Simulation summary

MoOF₄ on Si-precovered Mo(110) (10.7 Si/nm²), slab cell with a surface area of 1.12 nm² by RPBE//rev-vdW-DF2 (remark: the same calculation in rev-vdW-DF2 missed its lab check on clean surfaces; it may split as it lands; it binds differently on the clean surface) → change in adsorption energy from the clean surface (positive if weaker) 1.78 eV
adsorbed CH₂ on Ru(0001) (cyclopentadienyl precoverage 1.9 nm⁻²), slab cell with a surface area of 1.59 nm² by RPBE//rev-vdW-DF2 (remark: the same calculation in rev-vdW-DF2 missed its lab check on clean surfaces; the clean surface's cell may differ in width) → change in adsorption energy from the clean surface (positive if weaker) 0.17 eV